Simulation summary

Calculations on the a-Ti0.8Ga0.2O1.9/GaN insulator-semiconductor interface with r2SCAN with hybrid band edges (remark: a learned potential made the glass; this method failed a lab check: barrier for electrons) yield an electron tunneling barrier of 0.649 eV. Calculations on Fm-3m Al(111)/R-3c InF3(0001) with r2SCAN+rVV10 with HSE06 band edges (remark: this method failed a lab check: a barrier's change between two metals on one substrate) yield an n-type barrier height of 0.204 eV and a p-type barrier height of 6.23 eV. With r2SCAN+rVV10 with HSE06 band edges, we obtain for Cmcm ZrSi2(010)/Fm-3m BaTe(100) (remark: this method failed a lab check: a barrier's change between two metals on one substrate) an n-type barrier height of 0.221 eV and a p-type barrier height of 1.82 eV. Calculations on Lu/CdS(0001) with r2SCAN with HSE06 band edges (remark: this method failed a lab check: a barrier's change between two contacts on one III–V crystal; this method failed a lab check: a barrier's change between two nitrides or other such compounds on Si or Ge) yield an n-type barrier height of 0.0679 eV and a p-type barrier height of 2.10 eV. Calculations on monolayer InSe on NbSe2 with r2SCAN+rVV10 with HSE06 band edges (remark: this method failed a lab check: a barrier's change between two contacts, against spectra) yield an n-type barrier height of 1.53 eV and a p-type barrier height of 0.883 eV. With r2SCAN+rVV10 with HSE06 band edges, we obtain for monolayer MoTe2 in contact with graphite (remark: this method failed a lab check: a barrier's change between two contacts, against spectra) an n-type barrier height of 0.882 eV and a p-type barrier height of 0.494 eV. Calculations on I4/mmm MoSi2(101) on Fd-3m La2Hf2O7(110) with r2SCAN+rVV10 with HSE06 band edges (remark: this method failed a lab check: a barrier's change between two metals on one substrate) yield an n-type barrier height of 2.43 eV and a p-type barrier height of 3.47 eV. With r2SCAN+rVV10 with HSE06 band edges, we obtain for Pnma Ir2Si(001)/I4/mcm CsN3(100) (remark: this method failed a lab check: a barrier's change between two metals on one substrate) an n-type barrier height of 2.26 eV and a p-type barrier height of 3.14 eV. Calculations on Tl/ZnS(110) with r2SCAN with HSE06 band edges (remark: this method failed a lab check: a barrier's change between two contacts on one III–V crystal; this method failed a lab check: a barrier's change between two nitrides or other such compounds on Si or Ge) yield an n-type barrier height of 1.74 eV and a p-type barrier height of 1.62 eV. With r2SCAN+rVV10 with HSE06 band edges, we obtain for R-3c Ti2O3(0001) on F-43m CdSe(111)A (remark: this method failed a lab check: a barrier's change between two metals on one substrate) an n-type barrier height of -0.418 eV and a p-type barrier height of 1.81 eV. Calculations on P2_1/m MoTe2(001)/P4_2/nmc ZrO2(101) with r2SCAN+rVV10 with HSE06 band edges (remark: this method failed a lab check: a barrier's change between two metals on one substrate) yield an n-type barrier height of 2.66 eV and a p-type barrier height of 3.03 eV. With r2SCAN+rVV10 with HSE06 band edges, we obtain for Fm-3m Au(111)/Fm-3m CaSe(100), lattice match 2 (remark: this method failed a lab check: a barrier's change between two metals on one substrate) an n-type barrier height of 1.36 eV and a p-type barrier height of 1.49 eV.